We ran DFT-LDA on full-Heusler Ru$_2$VSi (under 7.5 GPa pressure) (remark: not the ground state) and found that its frequency of the lowest Γ-point optical mode (negative values denote imaginary frequencies) is 239.5 cm^-1.

We ran DFT (PBEsol) on NaLi$_2$MoF$_6$ (sodium lithium molybdenum fluoride) (R$\bar{3}$, no. 148) (uniaxial strain ∥ [0001]: +3%) and found that its frequency of the lowest Γ-point optical mode (negative values denote imaginary frequencies) is 106.0 cm^-1.

We ran DFT (r2SCAN) on CsPbSb (cesium lead antimonide) (P6$_3$mc, no. 186) and found that its frequency of the lowest Γ-point optical mode (negative values denote imaginary frequencies) is 25.52 cm^-1 and its c-axis κ$_{lat}$ at 300 K is 0.931 W m⁻¹ K⁻¹.

When intermetallic V$_5$Au (Cmmm, no. 65) is calculated with DFT (PBEsol), the frequency of the lowest Γ-point optical mode (negative values denote imaginary frequencies) is 116.0 cm^-1.